Q: What does PBEsol give for monoclinic Ca1 O2 Ta1 [C2/m] (remark: doubtful: it relaxed to a cell whose proportions differ from the given one's by over 8%)?
A: The electronic DOS in a window of about ±0.2 eV centered on the Fermi energy is 0.269 states/eV per atom and the average electron speed at the Fermi level is 6.432 10⁵ m/s.

Q: What does BLYP give for TiRhCu2 [I4/mmm] (-3% uniaxial strain along [100])?
A: The electronic DOS in a window of about ±0.2 eV centered on the Fermi energy is 0.474 states/eV per atom, the average electron speed at the Fermi level is 3.507 10⁵ m/s, the elastic strain energy is 3.501 meV/atom and the uniaxial stress σ (positive in tension) is -2.553 GPa.

Task: estimate the PBEsol result for monoclinic Au1 Pt1 S2 [P2/m].
Answer: electronic DOS in a window of about ±0.2 eV centered on the Fermi energy 0.229 states/eV per atom

Task: estimate the r²SCAN result for hexagonal Ag1 Ca1 Sb1 [P-6m2].
Answer: electronic DOS in a window of about ±0.2 eV centered on the Fermi energy 0.143 states/eV per atom